First-principles data

When a bilayer of SnSSe (S-Sn-Se from the bottom) midway between AbC AbC and AbC BcA stacking (sites lettered from the bottom, anions in capitals) is calculated with LDA (remark: not checked against measurements), the energy relative to AbC AbC stacking is 37.13 meV per unit cell, the interlayer spacing between the facing atomic planes is 2.982 Å and the electrostatic potential step (vacuum above minus below) is 499.2 mV.
When parallel-stacked MgCl<sub>2</sub> on top of PtS<sub>2</sub>, halfway from AbC AbC to AbC BcA stacking (registry given bottom first, anions in caps, strained to a shared lattice constant a) is calculated with r2SCAN+rVV10 (remark: not checked against measurements), the energy relative to AbC AbC stacking is 11.45 meV per unit cell, the interlayer spacing between the facing atomic planes is 3.229 Å and the electrostatic potential step (vacuum above minus below) is 138.5 mV.
When a parallel bilayer of CdCl2 on HfSe2 with its upper layer shifted 5/6 of the cell's long diagonal from AbC CaB stacking (sites lettered from the bottom, anions upper-case, strained to a shared lattice, AbC AbC at 1/3) is calculated with r2SCAN+rVV10 (remark: not checked against measurements), the energy relative to AbC AbC stacking is 42.29 meV per unit cell, the interlayer spacing between the facing atomic planes is 3.470 Å and the electrostatic potential step (vacuum above minus below) is 57.1 mV.
When the ZrSSe-on-ZrSe<sub>2</sub> bilayer, AbC BcA stacked, with the ZrSSe layer ordered Se-Zr-S upward (registry given bottom first, anions in caps, strained to a shared lattice constant a) is calculated with rev-vdW-DF2 (remark: not checked against measurements; sensitive to the choice of valence shells), the energy relative to AbC AbC stacking is 38.27 meV per unit cell and the interlayer spacing between the facing atomic planes is 3.161 Å.